{"compound": "RbKNaCuF6", "space_group": "F-43m, no. 216", "method": "GGA-PBEsol", "density [g/cm3]": 3.753, "mean distance to the closest neighbouring atom [Å]": 2.153, "cell length a [Å]": 8.317, "mean K–neighbor distance (12 nearest neighbors) [Å]": 2.945, "mean Rb–neighbor distance (12 nearest neighbors) [Å]": 2.945}